DFT results

When strontium calcium uranium oxide (SrCaU₂O₈) (R3̄m, No. 166) is calculated with r2SCAN+SOC, the bandgap (r2SCAN, SOC included) is 2.24 eV. When rubidium thallium chromium oxide (Rb₃TlCr₂O₈) (P3̄m1, No. 164) is calculated with r2SCAN+SOC, the bandgap (r2SCAN, SOC included) is 2.79 eV. When MgRbAsI₆ (P312, No. 149) is calculated with r2SCAN+SOC, the bandgap (r2SCAN, SOC included) is 2.47 eV. When Sr₅SiSb₂ (Pnma, No. 62) is calculated with r2SCAN+SOC, the bandgap (r2SCAN, SOC included) is 0.75 eV. When rubidium indium neptunium oxide (Rb₂InNpO₆) (Fm3̄m, No. 225) is calculated with r2SCAN+SOC, the bandgap (r2SCAN, SOC included) is 0.82 eV. When C₁₀H₁₃BiCl₂O₂ (P1̄, No. 2) is calculated with r2SCAN+SOC, the bandgap (r2SCAN, SOC included) is 3.26 eV. We ran r2SCAN+SOC on Cs2Sr2BiAs (P4mm) and found that its bandgap (r2SCAN, SOC included) is 1.05 eV. When Rh₂Hf₂SbAs (Pm, No. 6) is calculated with r2SCAN+SOC, the bandgap (r2SCAN, SOC included) is 1.06 eV. When sodium thallium indium chloride (NaTl₃In₂Cl₆) (C2/m, No. 12) is calculated with r2SCAN+SOC, the bandgap (r2SCAN, SOC included) is 1.83 eV. We ran r2SCAN+SOC on SrBaLi₂AsP (P3m1, No. 156) and found that its bandgap (r2SCAN, SOC included) is 1.28 eV. We ran r2SCAN+SOC on strontium cerium fluoride (SrCeF₆) (Fm3̄m, No. 225) and found that its bandgap (r2SCAN, SOC included) is 3.45 eV. When PtSeS (R-3m) is calculated with r2SCAN+SOC, the bandgap (r2SCAN, SOC included) is 0.77 eV.